{"compound": "Ti6AgAu", "space_group": "I4/mmm", "method": "vdW-DF-C09", "density of states within about 0.4 eV of the Fermi level [states/eV per atom]": 1.558, "largest spin moment on one atom [μB]": 0.001}
{"compound": "FeNbO₂Se₂", "space_group": "P2/m, no. 10", "system": "FM", "method": "PBEsol", "density of states within about 0.4 eV of the Fermi level [states/eV per atom]": 0.570, "spin polarisation near the Fermi level [%]": -31.50, "largest spin moment on one atom [μB]": 2.964}